Computed values

crystal & space group & case & functional & thermoelectric power at room temperature and a carrier density of 1e+18 cm⁻³ [μV/K] & thermoelectric power at room temperature and a carrier density of 1e+19 cm⁻³ [μV/K] & thermoelectric power at room temperature and a carrier density of 1e+20 cm⁻³ [μV/K] & thermoelectric power at room temperature and a carrier density of 1e+21 cm⁻³ [μV/K] \\
\hline
MgSc$_{2}$O$_{4}$ & Fd-3m & electron carriers & r2SCAN with spin–orbit coupling & -547 & -350 & -166 & -48 \\